Simulation summary

the transition state of the gas-phase protolysis WO2Cl2 + (CH3)2NNH2 → WO2(CH3N(CH3)NH)Cl + HCl, singlet path / ωB97X-D3(BJ) / d(H–Cl) of the forming bond: 1.46 Å / Mayer bond order (MBO) of the H–Cl bond being formed: 0.66
4H-SiC, S_C–Va_C complex, both defect sites at hexagonal (h) C positions, net magnetization 1 μB in charge state +1 and 0 μB in charge state 0 / DD-r2SCAN / ΔQ (+1/0): 1.66 amu^½ Å / ΔR_max between charge states +1 and 0: 0.27 Å